DFT results

crystal	space group	case	theory	remark	ballistic conductance normalized to the clean-film value in the same crystallographic direction
Ir	Fm-3m	free-standing 0.68 nm thick (110) film, 5 atomic layers, with 9.5 O atoms/nm² adsorbed in an ordered layer on the top face, 300 K, current along [001]	PBEsol on rescaled r2SCAN geometries	not checked against measurements; for the clean film: functionals differ widely on its moments	0.490
orthorhombic titanium disilicide	Fddd	freestanding 1.07 nm (001) film, axes a, b, c in increasing length, film of 5 atomic layers with an ordered H adsorbate layer of 5.1 atoms per nm² on top, conduction along [100] at 300 K	RPBE on rescaled r2SCAN geometries	not checked against measurements; for the clean film: functionals differ widely on its moments	0.900
cubic nickel disilicide	Fm-3m	freestanding 0.62 nm (111) film, 6 atomic layers, Si termination top and bottom, bulk-truncated d12(Si–Ni) = 0.78 Å, ordered O adatoms (8 nm⁻²) on the top face only, 300 K, I ∥ [10-1]	RPBE on rescaled r2SCAN geometries	not checked against measurements; for the clean film: a slightly lower magnetic state may exist	0.655
orthorhombic nickel monosilicide	Pnma	freestanding 0.84 nm (001) film, 12 atomic layers, Si termination top and bottom, bulk-truncated d12(Si–Ni) = 0.59 Å, ordered Cl adatoms (5.9 nm⁻²) on the top face only, 300 K, I ∥ [010]	RPBE on rescaled r2SCAN geometries	not checked against measurements; for the clean film: a slightly lower magnetic state may exist	0.827
tetragonal molybdenum disilicide	I4/mmm	freestanding 0.78 nm (001) film, 6 atomic layers, Si termination top and bottom, bulk-truncated d12(Si–Mo) = 1.29 Å, ordered F adatoms (9.7 nm⁻²) on the top face only, 300 K, I ∥ [010]	r²SCAN	not checked against measurements; for the clean film: very sensitive to the Fermi level	1.58